Calculated properties

HSE06 run on AgRh₃Ni₅ (Fmm2) finished: calculated bandgap energy = 0.00 eV
MS-B86bl run on Tb₂PtAl₆Si₄ (R3̄m) finished: electronic density of states near the Fermi level (within about 0.4 eV) = 0.752 states/eV per atom, spin polarisation near the Fermi level = -67.02 %, highest spin moment of any atom = 5.687 Bohr magnetons
PBEsol run on Ag₄Cu, (0001) film, thickness ≈ 11 Å, indexed as {111} in the underlying cubic cell, Pd substituted for the outermost Ag finished: average nearest-neighbor distance ⟨d_NN⟩ = 2.708 angstrom, thickness between the outermost atoms = 8.710 angstrom, distance from a substituted site to the nearest host atom in the film = 2.778 angstrom
HISS run on PtSSe, sheet finished: calculated maximum bandgap in the neighbourhood of the Fermi energy = 2.400 eV, calculated energy of the lowest unoccupied state relative to the highest occupied state = 2.400 eV
HSE06 run on RbLiSe (P4/nmm), (100) surface plane, 11.4 Å slab finished: electron affinity χ = 1.66 eV
PET-OMat-S (machine-learned potential) run on SrCaAg (P1̄) finished: volume = 35.6 Å3/atom
PBEsol run on Sc₂Co₂Si (Immm) finished: softest optical mode frequency at q = 0 (negative if unstable) = 158.9 cm^-1
PET-OMat-S (machine-learned potential) run on YNiZnSi₂ (I4̄m2), point defect Znᵢ (q = 0), 25-atom simulation cell, with respect to the elemental phases finished: ΔE_f = 3.03 eV
HSE06 run on Ti3Ni4Si4 (C2/m), Hf substituting for Ti (6-fold site), 1 in 9 (remark: doubtful: it includes the strain energy of another functional's geometry) finished: substitutional energy = -0.40 eV
BLYP run on ordered ScSe₀.₂S₀.₈ (R3̄m) finished: electronic density of states near the Fermi level (within about 0.4 eV) = 0.587 states/eV per atom
r2SCAN run on RbKS (Pnma), (010) surface, 9.9 Å film finished: ionization potential = 3.23 eV
PBEsol run on VW₅Mo₆ (Immm), point defect Nb_Mo (next to 2 V and 6 W), 1/12 substitution (remark: doubtful: it relaxed to a cell whose proportions differ from the given one's by over 8%) finished: electronic density of states near the Fermi level (within about 0.4 eV) = 0.495 states/eV per atom
r2SCAN run on Ba₂CuO₄ (I4/mmm) finished: volume = 14.8 Å3/atom
r2SCAN run on TiNb₇ (I4/mmm), (100) surface plane, 6.9 Å slab finished: average nearest-neighbor distance ⟨d_NN⟩ = 2.767 angstrom, film thickness (nucleus to nucleus) = 4.581 angstrom, shortest interatomic distance = 2.747 angstrom
r2SCAN run on Au₃Cu (Pm3̄m), point defect Bi_Au, 1/24 substitution finished: length of lattice vector a = 4.041 angstrom, average bond length at the dopant site (12 nearest neighbors) = 2.947 angstrom, relative variation of the volume per atom = 2.146 %
r2SCAN run on Pt3Al2 (P63/mmc), (0001) surface, 13.0 Å film finished: average nearest-neighbor distance ⟨d_NN⟩ = 2.533 angstrom, film thickness (nucleus to nucleus) = 10.58 angstrom, shortest interatomic distance = 2.471 angstrom
r2SCAN run on Zr₃Ni₄Si₄ (Immm) finished: electronic density of states near the Fermi level (within about 0.4 eV) = 0.381 states/eV per atom
r2SCAN run on La₂Pt₃NiAl₄ (P4̄m2), point defect Ptᵢ (q = 0), 30-atom simulation cell finished: electronic density of states near the Fermi level (within about 0.4 eV) = 0.624 states/eV per atom
PBEsol run on Pd₆Bi₅AsSb₂ (P1), closely spaced impurity pair finished: electronic density of states near the Fermi level (within about 0.4 eV) = 0.443 states/eV per atom
WC run on NiAs-type TiSe, (112̄0) surface plane, 6.7 Å slab finished: vacuum work function = 3.99 eV
PBEsol run on Au₈AgIn₂ (Immm) finished: electronic density of states near the Fermi level (within about 0.4 eV) = 0.320 states/eV per atom
HSE06 run on Ba₂Bi₂S₅ (C2/m) finished: E_f = -1.20 eV/atom
HSE06 run on Hf₃RhCo₂Al₃ (P6̄2m), (101̄0) surface plane, 17.8 Å slab finished: calculated bandgap energy = 0.00 eV
r2SCAN run on tetragonal CsO2 (I4/mmm), (001) surface, 7.1 Å film finished: surface energy per unit area = 0.13 J/m²